DFT results

crystal; symmetry; case; theory; remark; result
Co2MoTaTi2; No. 42; -; SevenNet-l3i5 (machine-learned potential); without LO-TO splitting; highest zone-center phonon 308 cm⁻¹
K2PtS2; No. 71; -; hybrid DFT (HSE06); -; formation energy -1.1 eV per atom
1T-VTe2; P-3m1; +4.5% shear strain between [1-100] and [11-20]; HSE12s; -; magnetic moment 0.6 μB per atom
AgAl6Cu; No. 225; -; DFT (r2SCAN); doubtful; density of states within about 0.2 eV of the Fermi level 0.397 states/eV per atom
CuGa2Pt4Y; No. 123; -; PET-OMAD-S (machine-learned potential); -; formation energy -0.7 eV per atom
MgPd5; No. 65; -; HISS; -; elastic Debye temperature 278.7 K
Al3Mo2Ru; No. 194; at the lattice parameters of Nb2RuAl3; MS1; -; calculated band gap 0.0 eV
Sr4HfGe3O12; P-1; -; evGW0@r2SCAN; -; calculated band gap 4.8 eV
HfNTi; No. 65; -; hybrid DFT (HSE06); -; "density of states within about 0.4 eV of the Fermi level 0.341 states/eV per atom; highest zone-centre vibration of the computed cell 609.0 cm⁻¹; energy of mixing from Ti2N and Hf2N in the P42/mnm structure 17.52 meV/atom"
ClCs2I4K3; No. 71; -; revTPSS; -; calculated band gap 4.2 eV
SiTiZn2; No. 123; -; DFT (PBEsol); -; "elastic constant C13 77.92 GPa; elastic constant C33 216.0 GPa; elastic constant C44 87.40 GPa; Poisson's ratio (Hill average) 0.241; longitudinal speed of sound in a polycrystal 6.205 km/s; transverse speed of sound in a polycrystal 3.624 km/s"
CdF6KSc; No. 149; -; mBEEF; -; volume 18 Å³ per atom
GaPrSe2; No. 6; -; DFT (PBEsol); -; mean distance from the Pr site to its 9 nearest neighbours 3.031 Å
MnFeCoSn; Pmmm; -; hybrid DFT (HSE06); doubtful: it relaxed to a cell whose proportions differ from the given one's by over 8%; volume 15 Å³ per atom
InMo3; No. 223; -; N12; -; density of states within about 0.2 eV of the Fermi level 0.550 states/eV per atom
LiNOSi; No. 59; -; DFT (PBEsol); without LO-TO splitting; highest zone-center phonon 832 cm⁻¹
PtS8SnTi2; No. 156; -; DFT (r2SCAN); -; calculated band gap 0.4 eV
YTi2N3; I4/mmm; at 3 GPa; DFT (LDA); -; volume 11 Å³ per atom
GaGeO3; P-31m; -2.4% uniaxial strain along [11-20]; DFT (r2SCAN); -; "lowest optical phonon at the zone centre (negative if imaginary) 144.6 cm⁻¹; mean electronic relative permittivity 3.694; long-wavelength refractive index (mean over directions) 1.922"
FeNb11; No. 71; -; r2SCAN+rVV10; -; volume 17 Å³ per atom
Co2PdSi2; No. 127; -; SevenNet-0 (machine-learned potential); -; "shear modulus (Hill average) 57.98 GPa; Young's modulus (Hill average) 158.6 GPa; elastic constant C11 262.4 GPa; elastic constant C12 158.4 GPa; elastic constant C13 166.3 GPa; elastic constant C33 291.9 GPa"
Al2Ta3Zr; No. 42; -; DFT (PBEsol); -; lowest optical phonon at the zone centre (negative if imaginary) 76.00 cm⁻¹
Al4As3In3P4; No. 160; under 4 GPa pressure; DFT (r2SCAN); -; volume 23 Å³ per atom
F4ORb2STe; No. 8; -; r2SCAN+D4; -; "mean electronic relative permittivity 2.521; long-wavelength refractive index (mean over directions) 1.588"